Simulation summary

Au2P2Se3S (P1) by BEEF-vdW -> calculated band gap 0.00 eV
Nb₂TaLiO₈ (Cm) by HSE06 -> calculated band gap 3.86 eV